Na₂SbO₃F [I4mm] / SevenNet-0 (machine-learned potential) / Hill-averaged shear modulus G_H: 43.00 GPa / VRH Young's modulus: 110.2 GPa / c11: 186.5 GPa / c12: 42.84 GPa / c13: 51.14 GPa / c33: 109.9 GPa